We ran HSE06 on Cs2PdC2 in P-3m1 and found that its calculated band gap Eg is 2.59 eV.

When Pr3Nd2Te6 in C2/m is calculated with rev-vdW-DF2 (remark: 4f levels left out), the calculated band gap Eg is 0.00 eV.